First-principles data

Calculations on the gas-phase reaction CuCp(PH3) → CuCp + PH3 with a collision-limit estimate on ωB97M-V//PBE0-D3(BJ) (remark: not checked against measurements) yield a log10 k_∞ (s⁻¹), upper bound, 200 °C of -0.5, a log10 k_∞ (s⁻¹), upper bound, 300 °C of 2.6 and a log10 k_∞ (s⁻¹), upper bound, 400 °C of 4.8.

Calculations on an O atom (neighbours In at 2.09 Å (which has 5 O), In at 2.12 Å (5 O), In at 2.15 Å (4 O); 2.46 Å from the defect) at an O vacancy (charge 0; the missing O was bonded to 3 In; nearest metals In at 1.7 Å, In at 1.9 Å, In at 2.0 Å, Zn at 3.1 Å and Zn at 3.4 Å) in amorphous InGaZnO4 of low density (4.75 g/cm³) (1 eV broadening, energy scale calibrated to ZnO's measured peak) with LAK with a full core hole on r2SCAN geometries (remark: such values missed their lab check; a learned potential made the glass) yield an oxygen K-edge photoabsorption onset (defined by σ reaching 0.25 Mb) of 530.21 eV, a normalized first moment of the O K-edge XAS spectrum over 528–548 eV of 538.15 eV, an O K-edge XAS peak position (1st of 4 peaks) of 531.5 eV, an O K-edge XAS peak position (peak 2 of 4) of 534.5 eV, an energy of the 3rd of 4 absorption maxima at the oxygen K edge of 539.0 eV and an E_peak (O K-edge XAS, peak 4 of 4) of 540.9 eV.